Simulation summary

ScLaS₃ (Pnma, orthorhombic) ((010) plane strained biaxially by -0.75%) was studied in DFT (PBE), where its hole mass (harmonic mean over directions) equals 0.445 m_e.
Cd₃SeTe₂ (C222, orthorhombic) ((100) plane strained biaxially by -1.5%) was studied in r2SCAN meta-GGA, where its volume equals 29.1 Å³/atom.
Within DFT (PBE), Sn₂SSe (R-3m, rhombohedral) is found to have a shear modulus (Hill average) of 29.70 GPa, a Young's modulus (Hill average) of 74.62 GPa, an elastic constant C11 of 88.56 GPa, an elastic constant C12 of 26.83 GPa, an elastic constant C13 of 38.11 GPa and an elastic constant C33 of 75.90 GPa.
Hf2TiO6 (Immm) (at 4 GPa) was studied in DFT (PBEsol), where its volume equals 10.0 Å³/atom.